Simulation summary

formula & case & method & remark & lower bound on the orders of magnitude by which uptake is faster on Ru(0001) than on SiOCH at 150 °C & lower bound on the orders of magnitude by which uptake is faster on Ru(0001) than on SiOCH at 250 °C & upper bound on log10 of the uptake-rate ratio, Ru(0001) to SiOCH, at 150 °C & upper bound on log10 of the uptake-rate ratio, Ru(0001) to SiOCH, at 250 °C \\
\hline
adsorbate-free Ru(0001) against model SiOCH (methylated a-SiO2, 2.8 Si-bound CH3 and 1.4 OH per square nanometre) & initial uptake of (1-ethyl-1,4-cyclohexadiene)(ethylbenzene)ruthenium after the inhibitor butylphosphonic acid (100 Pa; a layer with a one-molecule gap in each cell wherever it stays, which leaves SiOCH with none), precursor at 10 Pa & transition-state theory on optB88-vdW//r2SCAN+rVV10 (no better than guessing on published processes) & r2SCAN+rVV10 missed its lab check on sticking probabilities; first steps on ideal surfaces, not a film's selectivity; one patch of a glass that a learned potential made; the limits are for a further step that takes 1 s or no time; the slab may have a lower form; this approach missed its lab check on selectivity; uptake on Ru(0001) may be too low; uptake on SiOCH may be too low & -38.4 & -30.7 & -36.5 & -26.5 \\